Simulation summary

The (10-11) surface plane of Ni2AuSn2Sb2 in R-3m, No. 166 (slab thickness = 3.7 Å) was studied in PBEsol+DMFT, where its largest screened d-shell local moment in the paramagnetic phase equals 0.063 μ_B, its largest instantaneous d-shell magnetic moment equals 0.949 μ_B and its quasiparticle mass enhancement equals 1.148.
Within TM, Cs2ZrCl4Br2 in C2/m, No. 12 (remark: doubtful: it includes the strain energy of another functional's geometry) is found to have a formation energy from the elements of -2.07 eV per atom.
H_i^0 in MgZn5O6 in P-4m2, No. 115 (48-atom supercell) was studied in r2SCAN, where its maximum displacement of a host atom from its unrelaxed position equals 0.366 Å.
The (100) surface of Y3PSb2 in I4/mmm (8.4 Å film) was studied in HSE06, where its D(E) averaged from about 0.2 eV below to about 0.2 eV above EF equals 0.128 states/eV per atom.
A neutral N vacancy (next to 2 Al and 2 Ga) in GaAl3N4 in P-4m2 (32-atom cell) was studied in r2SCAN, where its mean outward relaxation of the nearest neighbours around the defect equals -0.033 Å and its maximum displacement of a host atom from its unrelaxed position equals 0.066 Å.
TaCrMo4 in P2/m, No. 10 was studied in HSE06, where its calculated energy band gap equals 0.00 eV.
Within PBEsol, the (010) surface plane of PrRuSi2 in P21/m, No. 11 (slab thickness = 4.1 Å) is found to have a total magnetic moment per atom of 0.56 μB/atom.
Within HLE17, Rb3CrH6 in Fm-3m, No. 225 is found to have a maximum site-projected spin moment of 3.245 μ_B.